DFT results

According to r²SCAN+rVV10, monoclinic SrSb2O4 (space group No. 12) has a vib. free energy (50 K) of 54 meV/atom, a vib. free energy (100 K) of 51 meV/atom, a vib. free energy (200 K) of 38 meV/atom, a vib. free energy (298 K) of 15 meV/atom, a vib. free energy (600 K) of -91 meV/atom and a vib. free energy (1000 K) of -289 meV/atom.